We ran PBEsol on HSE06 geometries on the Li-N pair (Li<sub>i</sub>–N<sub>O</sub>) in β-Ga<sub>2</sub>O<sub>3</sub> (C2/m, monoclinic) (charge +1, spin 1/2, on the O site with 3 Ga at a mean 1.87 Å, about C1 symmetry, nucleus: Ga with 3 O at 1.84 to 1.87 Å and 1 N at 1.89 Å, 1.89 Å from the atom with the most spin) (remark: the isotropic part lacks core polarization) and found that its isotropic hf interaction constant a of ⁶⁹Ga is -114 MHz and its anisotropic part (A∥ − a<sub>iso</sub>)/2 of the ⁶⁹Ga hyperfine interaction is 2.76 MHz. We ran r2SCAN+rVV10 on rev-vdW-DF2 geometries on an ordered monolayer of the phosphonic acid C6H7O3P (R-PO(OH)2 → RPO3H* + ½ H2, R = phenyl) on clean Pt(111) (5 molecules/nm², 2 per cell) (remark: not checked against measurements) and found that its WF of the uncoated surface is 5.83 eV. We ran ωB97X-D3(BJ) on gaseous GeCl3(hfac)⁻ (doublet, anion of: trichloro(hexafluoroacetylacetonato)germane) and found that its spin population on the hfacac ligand (Hirshfeld) is 0.97. When gaseous BH2(CF3) (name: (trifluoromethyl)borane) is calculated with binary-encounter-Bethe (BEB) theory on G0W0 levels//ωB97X-D3(BJ) (remark: not checked against measurements), the total cross section for ionization by electron impact at 15 eV is 0.120 Å², the total cross section for ionization by electron impact at 20 eV is 1.13 Å², the total cross section for ionization by electron impact at 30 eV is 3.51 Å², the total cross section for ionization by electron impact at 50 eV is 6.02 Å², the total cross section for ionization by electron impact at 70 eV is 7.01 Å² and the total cross section for ionization by electron impact at 100 eV is 7.40 Å².